First-principles data

According to MVS, Pb2CdS3 (I4/mmm) has a mean electron effective mass of 0.24 m_e.
According to r2SCAN+D3(BJ), InAl3P2SbAs (Cm) (+2% biaxial strain in the (100) plane) has a mean electron effective mass of 0.16 m_e.
According to DFT-PBEsol, Cs4RbAuO2S (P4/mmm) has a mean electron effective mass of 0.86 m_e.
At the DFT-PBEsol level, W2Mo2SSe7 (P3m1) shows a mean electron effective mass of 0.68 m_e.